{"compound": "β-SiC", "system": "W_Si defect, 3C polytype, charge 0, spin 1, about Td symmetry, nucleus: Si with 4 C at 1.89 Å, 4.36 Å from the atom with the most spin, mean of 6 alike", "method": "HSE06 hybrid DFT", "spin-up minus spin-down electron count in the atom's Voronoi cell [electrons]": 0.001}